According to HSE06, hafnium vanadium nitride (HfVN₂) (P4/mmm) (spins ferromagnetic) has a net moment of 0.51 μB per atom.
According to PBE, a 2D form of manganese gallium aluminum sulfide (MnGaAlS₄) (on the lattice of MnGaAlSe4) has a net moment of 0.65 μB per atom.
At the optB88-vdW level, strontium lead ruthenium oxide (SrPbRu₂O₆) (I4̄2m) (-1% biaxial strain in the (110) plane) shows a net moment of 0.25 μB per atom.
At the revPBE level, intermetallic CoPt₂Ni (Pmmm) (+1.5% biaxial strain in the (100) plane) shows a net moment of 0.83 μB per atom.
According to r²SCAN, thallium iron indium oxide (TlFeInO₃) (Pnma) has a net moment of 0.00 μB per atom.
According to PBEsol, cerium palladium silicide (CePd₂Si₂) (I4/mmm) (-0.8% biaxial strain in the (001) plane) has a net moment of 0.04 μB per atom.
At the PBE level, scandium iron sulfide (ScFeS₃) (Pm3̄m) (remark: doubtful) shows a net moment of 0.51 μB per atom.
According to LDA (VWN), Ru2FeSn (Fm-3m) has a net moment of 0.98 μB per atom. As measured, Ru2FeSn (Fm-3m) has a saturation moment per atom of 0.825 μB (Heusler, 77 K, in a field of 7 kOe).
At the PBE+U level, strontium vanadium tin oxide (Sr₃VSnO₇) (I4mm) shows a net moment of 0.00 μB per atom.
According to PBEsol, magnesium copper oxide (MgCuO₂) (Pmn2₁) has a net moment of 0.19 μB per atom.
According to rVV10, intermetallic Mn₃Co₃Pt₂ (P4mm) (+1% biaxial strain in the (001) plane) (remark: not the ground state) has a net moment of 2.00 μB per atom.
At the PBEsol level, chromium tantalum carbide (CrTaC₂) (P4/mmm) shows a net moment of 0.50 μB per atom.
At the PBE+U level, strontium nickel niobate (P3̄m1) shows a net moment of 0.13 μB per atom.
At the PBEsol level, intermetallic RuAg (P4/mmm) (remark: doubtful) shows a net moment of 0.08 μB per atom.
According to MS2, NiCl2 (P-3m1) has a net moment of 0.67 μB per atom.
At the PBE level, L12 Ni3Fe (Pm-3m) (+0.5% uniaxial strain along [001]) shows a net moment of 1.17 μB per atom. As measured, unstrained Ni3Fe (Cu3Au type, Pm-3m) has a saturation moment per atom of 1.2 μB (ordered, approximate).